{"formula": "Nb2Se3", "sg": "C2/m, No. 12", "xc": "r²SCAN+rVV10", "density of states at the Fermi level [per eV per atom]": 0.16}
{"formula": "BaRh2Sn2", "sg": "P4/nmm, No. 129", "xc": "r2SCAN meta-GGA", "unscreened plasma energy of the conduction electrons [eV]": 3.41, "minimum unscreened plasma energy over polarizations [eV]": 1.80, "lowest bulk plasmon energy [eV]": 11.50, "−ε_1/ε_2 at 633 nm": 0.20, "percentage of solar radiation absorbed by an opaque slab [%]": 40, "daylight transmittance of a 10 nm film [%]": 33}